Simulation summary

Q: What does LAK + Boltzmann transport with a constant mean free path give for NbBe12 (I4/mmm, tetragonal) (cell and coordinates from the r²SCAN meta-GGA) (remark: not checked against measurements)?
A: The three-axis-averaged transverse orbital Δρ/ρ(0) at Bℓ = 100 T nm (ℓ the mean free path) is 2.3 %, the three-axis-averaged transverse orbital Δρ/ρ(0) at Bℓ = 1000 T nm (ℓ the mean free path) is 49 %, the orbital Δρ∥/ρ0 averaged over three axes at Bℓ = 100 T·nm is 1.2 % and the orbital Δρ∥/ρ0 averaged over three axes at Bℓ = 1000 T·nm is 24 %.

Q: What does r2SCAN+SOC + Boltzmann transport with a constant mean free path give for Bi7Cu4S12 (C2/m) (r2SCAN structure, axes b < c < a) (remark: not checked against measurements)?
A: The three-axis-averaged transverse orbital Δρ/ρ(0) at Bℓ = 100 T nm (ℓ the mean free path) is 1.5 %, the three-axis-averaged transverse orbital Δρ/ρ(0) at Bℓ = 1000 T nm (ℓ the mean free path) is 65 %, the orbital Δρ∥/ρ0 averaged over three axes at Bℓ = 100 T·nm is 0.86 % and the orbital Δρ∥/ρ0 averaged over three axes at Bℓ = 1000 T·nm is 23 %.

Q: What does PBEsol + Boltzmann transport with a constant mean free path give for TiGeSb (P4/nmm, tetragonal) (cell and coordinates from the r²SCAN meta-GGA) (remark: not checked against measurements)?
A: The three-axis-averaged transverse orbital Δρ/ρ(0) at Bℓ = 100 T nm (ℓ the mean free path) is 1.1 %, the three-axis-averaged transverse orbital Δρ/ρ(0) at Bℓ = 1000 T nm (ℓ the mean free path) is 38 %, the orbital Δρ∥/ρ0 averaged over three axes at Bℓ = 100 T·nm is 0.51 % and the orbital Δρ∥/ρ0 averaged over three axes at Bℓ = 1000 T·nm is 14 %.

Q: What does HSE06 + Boltzmann transport with a constant mean free path give for LiCaSi2 (Pnma) (r2SCAN structure, axes b < a < c) (remark: not checked against measurements)?
A: The three-axis-averaged transverse orbital Δρ/ρ(0) at Bℓ = 100 T nm (ℓ the mean free path) is 0.54 %, the three-axis-averaged transverse orbital Δρ/ρ(0) at Bℓ = 1000 T nm (ℓ the mean free path) is 22 %, the orbital Δρ∥/ρ0 averaged over three axes at Bℓ = 100 T·nm is 0.17 % and the orbital Δρ∥/ρ0 averaged over three axes at Bℓ = 1000 T·nm is 5.0 %.

Q: What does r2SCAN+SOC + Boltzmann transport with a constant mean free path give for LiPtGa2 (Fm-3m) (r2SCAN structure) (remark: not checked against measurements)?
A: The three-axis-averaged transverse orbital Δρ/ρ(0) at Bℓ = 100 T nm (ℓ the mean free path) is 0.59 %, the three-axis-averaged transverse orbital Δρ/ρ(0) at Bℓ = 1000 T nm (ℓ the mean free path) is 21 %, the orbital Δρ∥/ρ0 averaged over three axes at Bℓ = 100 T·nm is 0.52 % and the orbital Δρ∥/ρ0 averaged over three axes at Bℓ = 1000 T·nm is 18 %.

Task: estimate the PBEsol + Boltzmann transport with a constant mean free path result for LaZn2 (Imma, orthorhombic) (r²SCAN geometry, a < c < b setting) (remark: not checked against measurements).
Answer: three-axis-averaged transverse orbital Δρ/ρ(0) at Bℓ = 100 T nm (ℓ the mean free path) 2.7 %, three-axis-averaged transverse orbital Δρ/ρ(0) at Bℓ = 1000 T nm (ℓ the mean free path) 59 %, orbital Δρ∥/ρ0 averaged over three axes at Bℓ = 100 T·nm 1.5 % and orbital Δρ∥/ρ0 averaged over three axes at Bℓ = 1000 T·nm 30 %

Task: estimate the r2SCAN+SOC + Boltzmann transport with a constant mean free path result for hexagonal ZrP (cell and coordinates from the r²SCAN meta-GGA) (remark: not checked against measurements).
Answer: three-axis-averaged transverse orbital Δρ/ρ(0) at Bℓ = 100 T nm (ℓ the mean free path) 3.8 %, three-axis-averaged transverse orbital Δρ/ρ(0) at Bℓ = 1000 T nm (ℓ the mean free path) 100 %, orbital Δρ∥/ρ0 averaged over three axes at Bℓ = 100 T·nm 1.7 % and orbital Δρ∥/ρ0 averaged over three axes at Bℓ = 1000 T·nm 29 %

Task: estimate the PBEsol + Boltzmann transport with a constant mean free path result for ScPdSi (Pnma, orthorhombic) (r2SCAN-relaxed structure, b < a < c) (remark: not checked against measurements).
Answer: three-axis-averaged transverse orbital Δρ/ρ(0) at Bℓ = 100 T nm (ℓ the mean free path) 1.8 %, three-axis-averaged transverse orbital Δρ/ρ(0) at Bℓ = 1000 T nm (ℓ the mean free path) 48 %, orbital Δρ∥/ρ0 averaged over three axes at Bℓ = 100 T·nm 0.95 % and orbital Δρ∥/ρ0 averaged over three axes at Bℓ = 1000 T·nm 24 %

Task: estimate the HSE06 + Boltzmann transport with a constant mean free path result for Ca3Ni4Ga4 (I-43m, cubic) (cell and coordinates from the r²SCAN meta-GGA) (remark: not checked against measurements).
Answer: three-axis-averaged transverse orbital Δρ/ρ(0) at Bℓ = 100 T nm (ℓ the mean free path) 2.9 %, three-axis-averaged transverse orbital Δρ/ρ(0) at Bℓ = 1000 T nm (ℓ the mean free path) 93 %, orbital Δρ∥/ρ0 averaged over three axes at Bℓ = 100 T·nm 1.5 % and orbital Δρ∥/ρ0 averaged over three axes at Bℓ = 1000 T·nm 23 %

Q: What does HSE06 + Boltzmann transport with a constant mean free path give for ScRhGe (P-62m, hexagonal) (cell and coordinates from the r²SCAN meta-GGA) (remark: not checked against measurements)?
A: The three-axis-averaged transverse orbital Δρ/ρ(0) at Bℓ = 100 T nm (ℓ the mean free path) is 1.1 %, the three-axis-averaged transverse orbital Δρ/ρ(0) at Bℓ = 1000 T nm (ℓ the mean free path) is 45 %, the orbital Δρ∥/ρ0 averaged over three axes at Bℓ = 100 T·nm is 0.64 % and the orbital Δρ∥/ρ0 averaged over three axes at Bℓ = 1000 T·nm is 17 %.

Q: What does LAK + Boltzmann transport with a constant mean free path give for SrNi12B6 (R-3m, rhombohedral) (cell and coordinates from the r²SCAN meta-GGA) (remark: not checked against measurements)?
A: The three-axis-averaged transverse orbital Δρ/ρ(0) at Bℓ = 100 T nm (ℓ the mean free path) is 2.4 %, the three-axis-averaged transverse orbital Δρ/ρ(0) at Bℓ = 1000 T nm (ℓ the mean free path) is 48 %, the orbital Δρ∥/ρ0 averaged over three axes at Bℓ = 100 T·nm is 1.1 % and the orbital Δρ∥/ρ0 averaged over three axes at Bℓ = 1000 T·nm is 22 %.

Task: estimate the PBEsol + Boltzmann transport with a constant mean free path result for CaGa2 (P6_3/mmc, hexagonal) (cell and coordinates from the r²SCAN meta-GGA) (remark: not checked against measurements).
Answer: three-axis-averaged transverse orbital Δρ/ρ(0) at Bℓ = 100 T nm (ℓ the mean free path) 2.2 %, three-axis-averaged transverse orbital Δρ/ρ(0) at Bℓ = 1000 T nm (ℓ the mean free path) 81 %, orbital Δρ∥/ρ0 averaged over three axes at Bℓ = 100 T·nm 0.43 % and orbital Δρ∥/ρ0 averaged over three axes at Bℓ = 1000 T·nm 7.5 %

Q: What does r2SCAN + Boltzmann transport with a constant mean free path give for Mg2Hg (Pnma, orthorhombic) (r2SCAN-relaxed structure, b < a < c) (remark: not checked against measurements)?
A: The three-axis-averaged transverse orbital Δρ/ρ(0) at Bℓ = 100 T nm (ℓ the mean free path) is 4.8 %, the three-axis-averaged transverse orbital Δρ/ρ(0) at Bℓ = 1000 T nm (ℓ the mean free path) is 86 %, the orbital Δρ∥/ρ0 averaged over three axes at Bℓ = 100 T·nm is 2.7 % and the orbital Δρ∥/ρ0 averaged over three axes at Bℓ = 1000 T·nm is 37 %.

Q: What does PBEsol + Boltzmann transport with a constant mean free path give for ZrMoP (P-62m, hexagonal) (cell and coordinates from the r²SCAN meta-GGA) (remark: not checked against measurements)?
A: The three-axis-averaged transverse orbital Δρ/ρ(0) at Bℓ = 100 T nm (ℓ the mean free path) is 3.5 %, the three-axis-averaged transverse orbital Δρ/ρ(0) at Bℓ = 1000 T nm (ℓ the mean free path) is 74 %, the orbital Δρ∥/ρ0 averaged over three axes at Bℓ = 100 T·nm is 1.8 % and the orbital Δρ∥/ρ0 averaged over three axes at Bℓ = 1000 T·nm is 30 %.

Task: estimate the r2SCAN+SOC + Boltzmann transport with a constant mean free path result for LaZn4 (Cmcm, orthorhombic) (r2SCAN cell and atomic positions, with b > a > c) (remark: not checked against measurements).
Answer: three-axis-averaged transverse orbital Δρ/ρ(0) at Bℓ = 100 T nm (ℓ the mean free path) 3.3 %, three-axis-averaged transverse orbital Δρ/ρ(0) at Bℓ = 1000 T nm (ℓ the mean free path) 57 %, orbital Δρ∥/ρ0 averaged over three axes at Bℓ = 100 T·nm 1.3 % and orbital Δρ∥/ρ0 averaged over three axes at Bℓ = 1000 T·nm 18 %

Q: What does r2SCAN + Boltzmann transport with a constant mean free path give for TiAs2 (Pnnm, orthorhombic) (r2SCAN cell and atomic positions, with b > a > c) (remark: not checked against measurements)?
A: The three-axis-averaged transverse orbital Δρ/ρ(0) at Bℓ = 100 T nm (ℓ the mean free path) is 2.7 %, the three-axis-averaged transverse orbital Δρ/ρ(0) at Bℓ = 1000 T nm (ℓ the mean free path) is 77 %, the orbital Δρ∥/ρ0 averaged over three axes at Bℓ = 100 T·nm is 1.0 % and the orbital Δρ∥/ρ0 averaged over three axes at Bℓ = 1000 T·nm is 16 %.

Task: estimate the r2SCAN + Boltzmann transport with a constant mean free path result for TaNiAs (Pnma, orthorhombic) (r2SCAN-relaxed structure, b < a < c) (remark: not checked against measurements).
Answer: three-axis-averaged transverse orbital Δρ/ρ(0) at Bℓ = 100 T nm (ℓ the mean free path) 8.2 %, three-axis-averaged transverse orbital Δρ/ρ(0) at Bℓ = 1000 T nm (ℓ the mean free path) 210 %, orbital Δρ∥/ρ0 averaged over three axes at Bℓ = 100 T·nm 4.2 % and orbital Δρ∥/ρ0 averaged over three axes at Bℓ = 1000 T·nm 50 %

Task: estimate the HSE06 + Boltzmann transport with a constant mean free path result for ZrRhGa (P-62m, hexagonal) (cell and coordinates from the r²SCAN meta-GGA) (remark: not checked against measurements).
Answer: three-axis-averaged transverse orbital Δρ/ρ(0) at Bℓ = 100 T nm (ℓ the mean free path) 1.4 %, three-axis-averaged transverse orbital Δρ/ρ(0) at Bℓ = 1000 T nm (ℓ the mean free path) 40 %, orbital Δρ∥/ρ0 averaged over three axes at Bℓ = 100 T·nm 0.49 % and orbital Δρ∥/ρ0 averaged over three axes at Bℓ = 1000 T·nm 12 %

Q: What does HSE06 + Boltzmann transport with a constant mean free path give for hexagonal Laves phase LaOs2 (cell and coordinates from the r²SCAN meta-GGA) (remark: not checked against measurements)?
A: The three-axis-averaged transverse orbital Δρ/ρ(0) at Bℓ = 100 T nm (ℓ the mean free path) is 2.9 %, the three-axis-averaged transverse orbital Δρ/ρ(0) at Bℓ = 1000 T nm (ℓ the mean free path) is 61 %, the orbital Δρ∥/ρ0 averaged over three axes at Bℓ = 100 T·nm is 1.0 % and the orbital Δρ∥/ρ0 averaged over three axes at Bℓ = 1000 T·nm is 13 %.

Q: What does PBEsol + Boltzmann transport with a constant mean free path give for ZrCu2Cd (Fm-3m, cubic) (cell and coordinates from the r²SCAN meta-GGA) (remark: not checked against measurements)?
A: The three-axis-averaged transverse orbital Δρ/ρ(0) at Bℓ = 100 T nm (ℓ the mean free path) is 1.0 %, the three-axis-averaged transverse orbital Δρ/ρ(0) at Bℓ = 1000 T nm (ℓ the mean free path) is 49 %, the orbital Δρ∥/ρ0 averaged over three axes at Bℓ = 100 T·nm is 0.26 % and the orbital Δρ∥/ρ0 averaged over three axes at Bℓ = 1000 T·nm is 5.7 %.

Q: What does r2SCAN + Boltzmann transport with a constant mean free path give for La2Sn5 (Cmmm, orthorhombic) (r²SCAN geometry, a < c < b setting) (remark: not checked against measurements)?
A: The three-axis-averaged transverse orbital Δρ/ρ(0) at Bℓ = 100 T nm (ℓ the mean free path) is 11 %, the three-axis-averaged transverse orbital Δρ/ρ(0) at Bℓ = 1000 T nm (ℓ the mean free path) is 180 %, the orbital Δρ∥/ρ0 averaged over three axes at Bℓ = 100 T·nm is 5.6 % and the orbital Δρ∥/ρ0 averaged over three axes at Bℓ = 1000 T·nm is 50 %.

Task: estimate the LAK + Boltzmann transport with a constant mean free path result for SnNbS2 (P6_3/mmc, hexagonal) (cell and coordinates from the r²SCAN meta-GGA) (remark: not checked against measurements).
Answer: three-axis-averaged transverse orbital Δρ/ρ(0) at Bℓ = 100 T nm (ℓ the mean free path) 1.4 %, three-axis-averaged transverse orbital Δρ/ρ(0) at Bℓ = 1000 T nm (ℓ the mean free path) 25 %, orbital Δρ∥/ρ0 averaged over three axes at Bℓ = 100 T·nm 0.42 % and orbital Δρ∥/ρ0 averaged over three axes at Bℓ = 1000 T·nm 3.5 %

Q: What does r2SCAN + Boltzmann transport with a constant mean free path give for Sc3GaC (Pm-3m) (r2SCAN structure) (remark: not checked against measurements; its Fermi surface is small, so slight doping could change this greatly)?
A: The three-axis-averaged transverse orbital Δρ/ρ(0) at Bℓ = 100 T nm (ℓ the mean free path) is 5.7 %, the three-axis-averaged transverse orbital Δρ/ρ(0) at Bℓ = 1000 T nm (ℓ the mean free path) is 200 %, the orbital Δρ∥/ρ0 averaged over three axes at Bℓ = 100 T·nm is 1.4 % and the orbital Δρ∥/ρ0 averaged over three axes at Bℓ = 1000 T·nm is 12 %.

Task: estimate the r2SCAN + Boltzmann transport with a constant mean free path result for Y2ReC2 (Pnma, orthorhombic) (r2SCAN-relaxed structure, b < a < c) (remark: not checked against measurements).
Answer: three-axis-averaged transverse orbital Δρ/ρ(0) at Bℓ = 100 T nm (ℓ the mean free path) 2.0 %, three-axis-averaged transverse orbital Δρ/ρ(0) at Bℓ = 1000 T nm (ℓ the mean free path) 42 %, orbital Δρ∥/ρ0 averaged over three axes at Bℓ = 100 T·nm 0.94 % and orbital Δρ∥/ρ0 averaged over three axes at Bℓ = 1000 T·nm 19 %